DFT results

Cm2O2(CN2) (space group P-3m1, #164)
functional: DFT (r2SCAN)
V_zz(N): 1.37 ×10²¹ V/m²
N quadrupolar asymmetry parameter η_Q: 0.00
magnitude of the N quadrupole coupling constant: 0.676 MHz
highest-frequency N NQR line: 0.508 MHz

Y3MgAlS7 (space group P6_3, #173)
functional: DFT (r2SCAN)
V_zz(Y): -5.59 ×10²¹ V/m²
Y quadrupolar asymmetry parameter η_Q: 0.03
V_zz(Mg): -0.095 ×10²¹ V/m²
Mg quadrupolar asymmetry parameter η_Q: 0.00
magnitude of the Mg quadrupole coupling constant: 0.458 MHz
highest-frequency Mg NQR line: 0.137 MHz

Sc3NiPd2Sn3 (space group P-62m, #189)
functional: DFT (r2SCAN)
V_zz(Sn): -8.82 ×10²¹ V/m²
Sn quadrupolar asymmetry parameter η_Q: 0.80

YCrMnSi2 (space group I-4m2, #119)
functional: DFT (r2SCAN)
V_zz(Y): -1.90 ×10²¹ V/m²
Y quadrupolar asymmetry parameter η_Q: 0.00
V_zz(Cr): 1.95 ×10²¹ V/m²
Cr quadrupolar asymmetry parameter η_Q: 0.00
magnitude of the Cr quadrupole coupling constant: 7.07 MHz
highest-frequency Cr NQR line: 3.53 MHz

Fe4Si (space group I4/m, #87)
functional: DFT (r2SCAN)
V_zz(Fe): -2.02 ×10²¹ V/m²
Fe quadrupolar asymmetry parameter η_Q: 0.81
V_zz(Si): 0.73 ×10²¹ V/m²
Si quadrupolar asymmetry parameter η_Q: 0.00

LaGaGe2 (space group P-3m1, #164)
functional: DFT (r2SCAN)
V_zz(La): 0.59 ×10²¹ V/m²
La quadrupolar asymmetry parameter η_Q: 0.00
magnitude of the La quadrupole coupling constant: 2.94 MHz
highest-frequency La NQR line: 0.629 MHz
V_zz(Ga): -1.68 ×10²¹ V/m²
Ga quadrupolar asymmetry parameter η_Q: 0.00

La2Ga2Al (space group C2/m, #12)
functional: DFT (r2SCAN)
V_zz(Al): 0.55 ×10²¹ V/m²
Al quadrupolar asymmetry parameter η_Q: 0.76
magnitude of the Al quadrupole coupling constant: 1.95 MHz
highest-frequency Al NQR line: 0.536 MHz

Ta2VRh (space group P4/mmm)
functional: DFT (r2SCAN)
V_zz(Ta): 0.98 ×10²¹ V/m²
Ta quadrupolar asymmetry parameter η_Q: 0.00
magnitude of the Ta quadrupole coupling constant: 75.4 MHz
highest-frequency Ta NQR line: 16.1 MHz
V_zz(V): 4.14 ×10²¹ V/m²
V quadrupolar asymmetry parameter η_Q: 0.00

BaSrAuIn (space group Amm2, #38)
functional: DFT (r2SCAN)
V_zz(Ba): 4.15 ×10²¹ V/m²
Ba quadrupolar asymmetry parameter η_Q: 0.41
magnitude of the Ba quadrupole coupling constant: 23.7 MHz
highest-frequency Ba NQR line: 12.2 MHz
V_zz(Sr): 4.91 ×10²¹ V/m²
Sr quadrupolar asymmetry parameter η_Q: 0.35

TiCo4Al5 (space group P4/mmm, #123)
functional: DFT (r2SCAN)
V_zz(Ti): 2.53 ×10²¹ V/m²
Ti quadrupolar asymmetry parameter η_Q: 0.24
magnitude of the Ti quadrupole coupling constant: 15.1 MHz
highest-frequency Ti NQR line: 3.21 MHz

Y4GeAs2S (space group P2/m, #10)
functional: DFT (r2SCAN)
V_zz(Ge): 1.72 ×10²¹ V/m²
Ge quadrupolar asymmetry parameter η_Q: 0.95
magnitude of the Ge quadrupole coupling constant: 8.16 MHz
highest-frequency Ge NQR line: 1.25 MHz
V_zz(S): -1.20 ×10²¹ V/m²
S quadrupolar asymmetry parameter η_Q: 0.64

HfRuGa (space group P-62m, #189)
functional: DFT (r2SCAN)
V_zz(Hf): 8.05 ×10²¹ V/m²
Hf quadrupolar asymmetry parameter η_Q: 0.40
magnitude of the Hf quadrupole coupling constant: 656 MHz
highest-frequency Hf NQR line: 138 MHz
V_zz(Ga): 4.98 ×10²¹ V/m²
Ga quadrupolar asymmetry parameter η_Q: 0.45

SrMoO3 (space group C2/m, #12)
functional: r2SCAN+U
V_zz(Sr): -3.97 ×10²¹ V/m²
Sr quadrupolar asymmetry parameter η_Q: 0.66
magnitude of the Sr quadrupole coupling constant: 29.3 MHz
highest-frequency Sr NQR line: 4.70 MHz
V_zz(Mo): -10.8 ×10²¹ V/m²
Mo quadrupolar asymmetry parameter η_Q: 0.48

C11H11ClN5O7Re (space group P-1, #2)
functional: r2SCAN+rVV10
V_zz(Re): 3.96 ×10²¹ V/m²
Re quadrupolar asymmetry parameter η_Q: 0.29
magnitude of the Re quadrupole coupling constant: 186 MHz
highest-frequency Re NQR line: 54.9 MHz
V_zz(Cl): 0.40 ×10²¹ V/m²
Cl quadrupolar asymmetry parameter η_Q: 0.96

Cs2Tl3F5 (space group C2/m, #12)
functional: DFT (r2SCAN)
V_zz(Cs): 1.14 ×10²¹ V/m²
Cs quadrupolar asymmetry parameter η_Q: 0.17
magnitude of the Cs quadrupole coupling constant: 0.094 MHz
highest-frequency Cs NQR line: 0.020 MHz

C14H12Br2CoO6 (space group C2/c)
functional: r2SCAN+rVV10
V_zz(Co): -11.5 ×10²¹ V/m²
Co quadrupolar asymmetry parameter η_Q: 0.81
magnitude of the Co quadrupole coupling constant: 117 MHz
highest-frequency Co NQR line: 23.3 MHz
V_zz(Br): 74.6 ×10²¹ V/m²
Br quadrupolar asymmetry parameter η_Q: 0.04

ZnB9N (space group R-3m, #166)
functional: DFT (r2SCAN)
V_zz(Zn): -7.06 ×10²¹ V/m²
Zn quadrupolar asymmetry parameter η_Q: 0.00
magnitude of the Zn quadrupole coupling constant: 20.8 MHz
highest-frequency Zn NQR line: 6.25 MHz
V_zz(N): -1.34 ×10²¹ V/m²
N quadrupolar asymmetry parameter η_Q: 0.00

Ti3InB (space group Pm-3m, #221)
functional: DFT (r2SCAN)
V_zz(Ti): -12.2 ×10²¹ V/m²
Ti quadrupolar asymmetry parameter η_Q: 0.01
magnitude of the Ti quadrupole coupling constant: 73.1 MHz
highest-frequency Ti NQR line: 15.7 MHz
V_zz(In): 0.17 ×10²¹ V/m²
In quadrupolar asymmetry parameter η_Q: 0.00

LaTaN3 (space group C2/m)
functional: DFT (r2SCAN)
V_zz(La): 19.9 ×10²¹ V/m²
La quadrupolar asymmetry parameter η_Q: 0.64
magnitude of the La quadrupole coupling constant: 99.1 MHz
highest-frequency La NQR line: 20.3 MHz
V_zz(Ta): -6.56 ×10²¹ V/m²
Ta quadrupolar asymmetry parameter η_Q: 0.98

SrPdGaAl (space group R3m, #160)
functional: DFT (r2SCAN)
V_zz(Sr): -2.51 ×10²¹ V/m²
Sr quadrupolar asymmetry parameter η_Q: 0.00
magnitude of the Sr quadrupole coupling constant: 18.5 MHz
highest-frequency Sr NQR line: 3.09 MHz
V_zz(Pd): 5.08 ×10²¹ V/m²
Pd quadrupolar asymmetry parameter η_Q: 0.00

CrAl3 (space group Pm-3m, #221)
functional: DFT (r2SCAN)
V_zz(Cr): 0.00 ×10²¹ V/m²
V_zz(Al): 1.25 ×10²¹ V/m²
Al quadrupolar asymmetry parameter η_Q: 0.00
magnitude of the Al quadrupole coupling constant: 4.43 MHz
highest-frequency Al NQR line: 1.33 MHz

2H-AgNiO2 (space group P6_3/mmc, #194)
functional: r2SCAN+U
V_zz(Ag): -17.1 ×10²¹ V/m²
Ag quadrupolar asymmetry parameter η_Q: 0.00
V_zz(Ni): 0.06 ×10²¹ V/m²
Ni quadrupolar asymmetry parameter η_Q: 0.00
magnitude of the Ni quadrupole coupling constant: 0.241 MHz
highest-frequency Ni NQR line: 0.120 MHz

NaTlAs2O6 (space group C2/c, #15)
functional: DFT (r2SCAN)
V_zz(Na): -2.21 ×10²¹ V/m²
Na quadrupolar asymmetry parameter η_Q: 0.11
magnitude of the Na quadrupole coupling constant: 5.55 MHz
highest-frequency Na NQR line: 2.78 MHz
V_zz(Tl): 3.23 ×10²¹ V/m²
Tl quadrupolar asymmetry parameter η_Q: 0.61

CsTlCaCl6 (space group P312)
functional: r2SCAN+rVV10
V_zz(Cs): -4.30 ×10²¹ V/m²
Cs quadrupolar asymmetry parameter η_Q: 0.00
magnitude of the Cs quadrupole coupling constant: 0.356 MHz
highest-frequency Cs NQR line: 0.076 MHz
V_zz(Tl): -1.29 ×10²¹ V/m²
Tl quadrupolar asymmetry parameter η_Q: 0.00

Sc6Ru5Al (space group Immm, #71)
functional: DFT (r2SCAN)
V_zz(Al): 0.62 ×10²¹ V/m²
Al quadrupolar asymmetry parameter η_Q: 0.04
magnitude of the Al quadrupole coupling constant: 2.20 MHz
highest-frequency Al NQR line: 0.659 MHz

KTa2Cl11 (space group P-1, #2)
functional: r2SCAN+rVV10
V_zz(K): -0.55 ×10²¹ V/m²
K quadrupolar asymmetry parameter η_Q: 0.54
magnitude of the K quadrupole coupling constant: 0.808 MHz
highest-frequency K NQR line: 0.423 MHz

LaNiF7 (space group P2_1/c, #14)
functional: r2SCAN+U
V_zz(La): -11.1 ×10²¹ V/m²
La quadrupolar asymmetry parameter η_Q: 0.73
magnitude of the La quadrupole coupling constant: 55.3 MHz
highest-frequency La NQR line: 11.2 MHz
V_zz(Ni): 0.32 ×10²¹ V/m²
Ni quadrupolar asymmetry parameter η_Q: 0.34

TaRhGe (space group P-6m2, #187)
functional: DFT (r2SCAN)
V_zz(Ge): 9.32 ×10²¹ V/m²
Ge quadrupolar asymmetry parameter η_Q: 0.00
magnitude of the Ge quadrupole coupling constant: 44.2 MHz
highest-frequency Ge NQR line: 7.36 MHz

ZrPt6Cu5 (space group Cmmm, #65)
functional: DFT (r2SCAN)
V_zz(Zr): -4.99 ×10²¹ V/m²
Zr quadrupolar asymmetry parameter η_Q: 0.47
magnitude of the Zr quadrupole coupling constant: 21.2 MHz
highest-frequency Zr NQR line: 6.12 MHz

MnPd7As2Te2 (space group I4/mmm)
functional: DFT (r2SCAN)
V_zz(As): -8.36 ×10²¹ V/m²
As quadrupolar asymmetry parameter η_Q: 0.00
magnitude of the As quadrupole coupling constant: 62.9 MHz
highest-frequency As NQR line: 31.4 MHz
V_zz(Te): -14.3 ×10²¹ V/m²
Te quadrupolar asymmetry parameter η_Q: 0.00

Sr3In9Ga2 (space group Immm, #71)
functional: DFT (r2SCAN)
V_zz(Ga): 4.91 ×10²¹ V/m²
Ga quadrupolar asymmetry parameter η_Q: 0.40
magnitude of the Ga quadrupole coupling constant: 20.3 MHz
highest-frequency Ga NQR line: 10.4 MHz

TlSeO4 (space group R-3)
functional: DFT (r2SCAN)
V_zz(Se): -5.86 ×10²¹ V/m²
Se quadrupolar asymmetry parameter η_Q: 0.00